First-principles data

At the PBEsol level, a (10-10) slab of ordered Ba0.5Sr0.5 (thickness t ≈ 11 Å) shows a mean density of states in a window of roughly ±0.2 eV centred on EF of 1.762 states/eV per atom.
According to r2SCAN, the (110) surface of WMoGe4 (space group P4/mmm) (4.7 Å film) has a mean density of states in a window of roughly ±0.2 eV centred on EF of 0.637 states/eV per atom.
At the r²SCAN+SOC level, the CaAg2ZnF8(010) surface (space group C2/m) (10.3 Å slab) shows a mean density of states in a window of roughly ±0.2 eV centred on EF of 0.486 states/eV per atom.
According to vdW-DF-cx, the CaMg4Au2(001) surface (space group P42/mnm) (4.4 Å slab) has a mean density of states in a window of roughly ±0.2 eV centred on EF of 0.392 states/eV per atom.
At the HSE06 level, the ordered Ta0.5Nb0.5Ge2(110) surface (space group C2/m) (9.4 Å slab) shows a mean density of states in a window of roughly ±0.2 eV centred on EF of 0.419 states/eV per atom.
According to PBEsol, the Zr3NbC2N2(11-20) surface (space group R-3m) (6.4 Å slab) has a mean density of states in a window of roughly ±0.2 eV centred on EF of 0.422 states/eV per atom.
According to HSE06, the NbTi2C3(10-10) surface (space group P-3m1) (8.0 Å slab) has a mean density of states in a window of roughly ±0.2 eV centred on EF of 0.197 states/eV per atom.
According to r2SCAN, the V3Cr3Ge2(10-10) surface (space group R32) (3.8 Å slab) has a mean density of states in a window of roughly ±0.2 eV centred on EF of 0.974 states/eV per atom.
According to HISS, the CaNi2Ga(10-10) surface (space group P63/mmc) (3.5 Å slab) (remark: doubtful) has a mean density of states in a window of roughly ±0.2 eV centred on EF of 0.569 states/eV per atom.
According to optB86b-vdW, HfZrBi (space group I4mm) has a mean density of states in a window of roughly ±0.2 eV centred on EF of 0.909 states/eV per atom and an average vF of 2.889 10⁵ m/s.
According to r²SCAN+rVV10, Y4Al2O (space group I4/mmm) has a mean density of states in a window of roughly ±0.2 eV centred on EF of 0.436 states/eV per atom.
According to HSEsol, the (11-20) surface of TiIrGe (space group P-6m2) (4.2 Å film) has a mean density of states in a window of roughly ±0.2 eV centred on EF of 0.696 states/eV per atom.
At the HSE06 level, Zr2Ti2CrN5 (space group I4/mmm) shows a mean density of states in a window of roughly ±0.2 eV centred on EF of 0.312 states/eV per atom, a DOS spin polarization near EF of 5.58 % and a largest single-site spin moment (m_max) of 2.889 μ_B.
At the HSE06 level, the Zr2AuC(001) surface (space group Cmcm) (4.7 Å slab) shows a mean density of states in a window of roughly ±0.2 eV centred on EF of 0.489 states/eV per atom.
At the BEEF-vdW level, InGa4Al (space group C2/m) (remark: doubtful) shows a mean density of states in a window of roughly ±0.2 eV centred on EF of 0.395 states/eV per atom.
At the BLYP level, the HfPdSb(010) surface (space group Pnma) (4.4 Å slab) shows a mean density of states in a window of roughly ±0.2 eV centred on EF of 0.785 states/eV per atom.